First-principles data

In3AlSb4 (Pm, #6) / GGA-PBEsol (remark: without LO-TO splitting) / highest phonon wavenumber at q = 0 (without LO–TO splitting): 295 cm⁻¹
LiBC4N4 (P-43m, #215) / r²SCAN+D3(BJ)-ATM / lowest zone-center optical phonon frequency (negative if imaginary): 64.50 cm⁻¹ / one-third of the trace of the high-frequency dielectric tensor: 2.154 / mean long-wavelength refractive index: 1.468 / extraordinary minus ordinary refractive index: 0.000
Ge3S5Se (R3) / rVV10 / volume: 21.0 Å3/atom
PdPt3Te4 (C2/m) / GGA-PBEsol / crystal density: 11.71 g/cm3 / average nearest-neighbor distance ⟨d_NN⟩: 2.781 Å / unit-cell parameter a: 13.29 Å / unit-cell parameter b: 4.208 Å / c lattice constant: 7.281 Å / lattice angle β of the conventional cell: 123.2 deg
MgTlAsCl6 (P312, #149) / rMS-RPBEl / formation enthalpy: -1.07 eV/atom
ZrRhCuSi2 (I-4m2, #119) / PET-OMat-S (machine-learned potential) / single-crystal elastic constant C44: 72.92 GPa / ν_H: 0.331 / longitudinal wave speed c_L in a polycrystal: 5.937 km s⁻¹ / shear sound speed (polycrystalline): 2.981 km s⁻¹ / Θ_D (elastic): 404.0 K
ScHfAg (P21/m, #11) / HSEsol / DOS near E_F (about ±0.4 eV): 0.612 states/eV per atom
Y3GaO6 (Cmc21, #36) / SevenNet-l3i5 (machine-learned potential) / volume: 13.7 Å3/atom
MgWPd6 (P4/mmm, #123) / LAK / volume: 16.0 Å3/atom
Sr3In2O5Se (P4/mmm, #123) / GGA-PBEsol (remark: doubtful) / one-third of the trace of the high-frequency dielectric tensor: 5.100 / mean long-wavelength refractive index: 2.258
Sr2PtI (P21/m, #11) / HSE12 / volume: 33.3 Å3/atom
KTaO3 (R-3) / HSE06+BSE / exciton binding energy (lowest direct state): 1.479 eV / E_opt (first bright exciton): 4.868 eV / real part of the complex refractive index at 589 nm with excitonic effects: 1.978; vs measured: KTaO3 (cubic, Pm-3m): refractive index 2.24 (single crystal, at 623 nm)
RbLiZnS2 (C2/c, #15) / r²SCAN+D4+SOC / formation enthalpy: -1.33 eV/atom
TiPt2S2Se4 (P3m1, #156), (0001) plane strained biaxially by -0.5% / rVV10 / theoretical energy gap: 0.00 eV
Ga2Te2S3 (C2/m, #12) / rVV10 (remark: doubtful: the cell and its end members may not have kept one structure) / energy of mixing ΔE_mix (reference states: Ga2Te5 and Ga2S5, both in space group C2/m): -9.883 meV/atom
CsRbCd2Bi2 (P4mm, #99) / r²SCAN-L / DOS near E_F (about ±0.2 eV): 0.105 states/eV per atom
TaNbMoRh (P4mm) / HSEsol / volume: 15.8 Å3/atom
sphalerite-type CdSe, +1.5% strain applied along the [110] axis / SevenNet-l3i5 (machine-learned potential) (remark: without LO-TO splitting) / highest phonon wavenumber at q = 0 (without LO–TO splitting): 161 cm⁻¹; vs measured: unstrained CdSe (zincblende, F-43m): zone-centre TO phonon 169 cm⁻¹ (300 K)
Hf10ZnCd (I4/mmm) / vdW-DF3-opt1 / formation enthalpy: -0.02 eV/atom
Al6P2As3Sb (Pmm2, #25) / PET-OMAD-S+D3(BJ) (machine-learned potential) / formation enthalpy: -0.34 eV/atom
BaAl2PtAu (I4mm, #107) / GGA-PBEsol / volume: 21.6 Å3/atom
Sc6Al2CN (Fm-3m), +1.2% uniaxial strain along [111] / r²SCAN / unit-cell parameter a: 8.927 Å / crystal density: 3.266 g/cm3 / average nearest-neighbor distance ⟨d_NN⟩: 2.409 Å / minimum first-shell distance around Sc: 2.224 Å / largest Sc–ligand distance in the first coordination shell: 2.240 Å / average lateral strain: -0.206 %
GaAsO3 (R3m) / r²SCAN / formation enthalpy: -1.59 eV/atom
Ba2CoSbO6 (Fm-3m, #225) / GGA-PBEsol (remark: not the ground state) / total magnetic moment per atom: 0.39 Bohr magnetons per atom